Computed values

[DFT (PBEsol)] (10-11)-oriented rhombohedral RuCo6 surface (R-3), film 4.1 angstroms in thickness: work function Φ = 4.46 eV
[DFT-LDA] (11-20)-oriented hexagonal Sc4GaC2Sb surface (P-6m2), film 8.3 angstroms in thickness: work function Φ = 3.19 eV
[r2SCAN+rVV10] (110)-oriented tetragonal Pt5Pd3 surface (P4/mmm), film 5.9 angstroms in thickness: work function Φ = 5.51 eV
[r2SCAN meta-GGA] (11-20)-oriented hexagonal ZrNiGe surface (P63mc), film 8.1 angstroms in thickness: work function Φ = 4.09 eV
[r2SCAN meta-GGA] Hf5Se6Te4, Bi_Te (site 3 of 4) in a sheet, on 1 of 8 sublattice sites (remark: doubtful): work function Φ = 5.28 eV
[DFT (PBEsol)] Sr6Zn5Al (Cmmm), (010) surface, 16.2 Å film: work function Φ = 2.78 eV
[optPBE-vdW] (001)-oriented monoclinic Hf2CoNi6 surface (C2/m), film 11.9 angstroms in thickness: work function Φ = 5.05 eV
[r2SCAN+SOC] (110)-oriented tetragonal Ta2VMo3 surface (P4/mmm), film 8.9 angstroms in thickness: work function Φ = 4.64 eV
[r2SCAN meta-GGA] (101)-oriented tetragonal SrCa3Zn2 surface (P4/mmm), film 14.3 angstroms in thickness: work function Φ = 3.02 eV
[HSE06 hybrid DFT] (010)-oriented orthorhombic Sc4ZrN5 surface (Immm), film 6.7 angstroms in thickness (remark: doubtful): work function Φ = 2.03 eV
[rev-vdW-DF2] LaYInGa, (110)-cut slab, t ≈ 8 Å, outermost In atoms replaced with Tl: work function Φ = 3.65 eV
[r2SCAN meta-GGA] Hf2TlC (P63/mmc), (10-10) surface, 14.3 Å film: work function Φ = 3.69 eV
[r2SCAN+SOC] (100)-oriented orthorhombic TiIn2 surface (Cmmm), film 8.5 angstroms in thickness: work function Φ = 4.33 eV
[DFT (PBEsol)] Ti3Mo2, (0001) film, about 9 Å thick ({111} on the underlying cubic axes), with Nb for the outermost Ti: work function Φ = 3.82 eV
[DFT (PBEsol)] (100)-oriented tetragonal Pb4CdS3Se2 surface (I4mm), film 6.3 angstroms in thickness: work function Φ = 4.31 eV
[DFT (PBEsol)] (010)-oriented monoclinic MnAlB surface (C2/m), film 7.3 angstroms in thickness: work function Φ = 4.55 eV
[HSEsol] SrCa2Ga2 (I4/mmm), (100) surface, 9.7 Å film: work function Φ = 2.63 eV
[HISS] (11-20)-oriented rhombohedral Sc4Pt2CuZn surface (R-3m), film 6.9 angstroms in thickness: work function Φ = 3.71 eV
[HSE06 hybrid DFT] Ca8Mg2Rh, (001) film, about 13 Å thick (on the ordered crystal's own axes): work function Φ = 2.91 eV
[r2SCAN+rVV10] (001)-oriented C54 TiGe2 surface (Fddd), film 4.4 angstroms in thickness: work function Φ = 3.79 eV
[r2SCAN meta-GGA] Nb8Au (I4/mmm), (100) surface, 19.3 Å film: work function Φ = 3.80 eV
[optB88-vdW] monoclinic HfZrS2Te2 (C2/m), nanosheet, 1 monolayer: work function Φ = 5.10 eV
[HSEsol] Hf2Ti4In3 (C2/m), (100) surface, 6.9 Å film: work function Φ = 4.05 eV
[r2SCAN meta-GGA] 1T-HfTe2 (P-3m1), sheet, 3 layers: work function Φ = 4.83 eV